Computed values

## substitutional sulfur on the molybdenum sublattice of a suspended 2H-MoS₂ monolayer at 2% compressive biaxial strain
r²SCAN+rVV10 results
remark: not checked against measurements
formation energy when neutral (from α-S and bcc Mo): 6.96 eV
formation energy in charge state 0 with the chemical potentials at the Mo-rich limit: 8.33 eV
formation energy in charge state 0 with the chemical potentials at the S-rich limit: 4.23 eV

## Al_Se defect in a free-standing 2H-WSe₂ monolayer
rev-vdW-DF2 results
remark: a lower bound, as the guest's own compounds aren't counted; not checked against measurements
E_f (q = 0, W-rich, μ_Al = μ(fcc Al)): 2.87 eV
E_f (q = 0, Se-rich, μ_Al = μ(fcc Al)): 3.61 eV

## Br on Se's site in free-standing monolayer 1T-PtSe2
rev-vdW-DF2 results
remark: not checked against measurements
neutral defect formation energy (solid bromine and solid selenium references): 0.78 eV

## Mo on W's site beside a vacancy of S in free-standing monolayer 2H-WS2
r²SCAN+rVV10 results
remark: a lower bound, as the guest's own compounds aren't counted; not checked against measurements
formation energy of the neutral defect, W-rich, relative to body-centred cubic Mo: 1.57 eV
formation energy of the neutral defect, S-rich, relative to body-centred cubic Mo: 0.29 eV

## a vacancy of Cl in free-standing monolayer BiOCl
DFT-HSE06 results
remark: not checked against measurements
neutral defect formation energy referenced to Cl₂ gas: 3.28 eV

## freestanding 1T-PtS₂ monolayer with one F adatom
DFT-HSE06 results
remark: a hybrid suits the metal reservoir poorly; not checked against measurements
neutral defect formation energy referenced to F₂ gas: -0.73 eV

## a vacancy of Hf in free-standing monolayer 1T-HfS2
DFT-HSE06 results
remark: depends on the cell's size; not checked against measurements
E_form of the neutral defect relative to bulk hcp Hf: 7.78 eV
formation energy in charge state 0 with the chemical potentials at the Hf-rich limit: 7.78 eV
formation energy in charge state 0 with the chemical potentials at the S-rich limit: 2.46 eV

## Zr_Mo defect in a free-standing 2H-MoTe₂ monolayer
r²SCAN+rVV10 results
remark: a lower bound, as the guest's own compounds aren't counted; not checked against measurements
E^f[D^0] at the Mo-rich limit, with hcp Zr as the Zr reservoir: -1.09 eV
E^f[D^0] at the Te-rich limit, with hcp Zr as the Zr reservoir: -1.75 eV

## an adatom of Ti on free-standing monolayer InSe
rev-vdW-DF2 results
remark: not checked against measurements
E_form of the neutral defect relative to bulk hcp Ti: 1.65 eV

## freestanding 1T-SnSe₂ monolayer with one Al adatom
DFT-HSE06 results
remark: depends on the cell's size; not checked against measurements
formation energy of the neutral defect relative to bulk fcc Al: -0.51 eV

## an adatom of Ni on free-standing monolayer GaS
rev-vdW-DF2 results
remark: not checked against measurements
formation energy of the neutral defect relative to bulk fcc Ni: 1.71 eV

## Sb on B's site beside a vacancy of N in free-standing monolayer h-BN
rev-vdW-DF2 results
remark: depends on the cell's size; a lower bound, as the guest's own compounds aren't counted; not checked against measurements
neutral defect formation energy under B-rich conditions, with μ_Sb referenced to solid Sb: 6.22 eV
neutral defect formation energy under N-rich conditions, with μ_Sb referenced to solid Sb: 6.22 eV

## an adatom of Sn on free-standing monolayer 2H-MoSe2
r²SCAN+rVV10 results
remark: not checked against measurements
formation enthalpy of the neutral defect relative to α-Sn: 2.34 eV

## Zr_Se defect in a free-standing 1T-ZrSe₂ monolayer
r²SCAN+rVV10 results
remark: depends on the cell's size; the same atoms are lower as another defect; not checked against measurements
formation energy when neutral (from hcp Zr and solid Se): 4.03 eV
formation energy in charge state 0 with the chemical potentials at the Zr-rich limit: 1.79 eV
formation energy in charge state 0 with the chemical potentials at the Se-rich limit: 8.51 eV

## coplanar Se vacancy pair on neighbouring sites in free-standing 1T-HfSe₂ monolayer
r²SCAN+rVV10 results
remark: depends on the cell's size; not checked against measurements
ΔHf (neutral, Δμ_Se = 0, bulk Se reference): 7.10 eV
formation energy in charge state 0 with the chemical potentials at the Hf-rich limit: 2.70 eV
formation energy in charge state 0 with the chemical potentials at the Se-rich limit: 7.10 eV

## F_Se point defect in suspended monolayer GaSe
rev-vdW-DF2 results
remark: a lower bound, as the guest's own compounds aren't counted; not checked against measurements
E^f(q = 0) at the Ga-rich limit, F chemical potential set by gaseous F₂: -2.10 eV
E^f(q = 0) at the Se-rich limit, F chemical potential set by gaseous F₂: -1.04 eV

## W_Zr defect in a free-standing 1T-ZrS₂ monolayer
rev-vdW-DF2 results
remark: not checked against measurements
formation energy when neutral (from bcc W and hcp Zr): 4.19 eV

## Bi_Se in free-standing puckered monolayer SnSe
r²SCAN+rVV10 results
remark: not checked against measurements
neutral defect formation energy (solid bismuth and solid selenium references): 1.96 eV

## Ge_S defect in a free-standing 1T-SnS₂ monolayer
DFT-HSE06 results
remark: the same atoms are lower as another defect; a lower bound, as the guest's own compounds aren't counted; not checked against measurements
neutral-state formation energy, Sn-rich, relative to Ge in the cubic diamond structure (Fd-3m): 2.32 eV
neutral-state formation energy, S-rich, relative to Ge in the cubic diamond structure (Fd-3m): 3.00 eV

## OH on an outer site of N in free-standing monolayer MoSi2N4
DFT-HSE06 results
remark: not checked against measurements
formation energy when neutral (from O2 gas, H2 gas and N2 gas): 0.10 eV